DFT results

## monoclinic HfO2, Na substitutional on Hf, total magnetic moment 1 μB for q = 0 and 0 μB for q = -1, metastable configuration at q = 0
DD-r2SCAN results
remark: from an extrapolated curve; such values missed their lab check
relaxation energy (charge 0, from the geometry of charge -1): 1.43 eV
Huang Rhys factor (charge 0, from the geometry of charge -1): 42